Computed values

crystal; space group; case; theory; calculated band gap [eV]
(101) Sr2SbBr surface; I4_1/amd; 5.8 Å film; HSE12; 1.95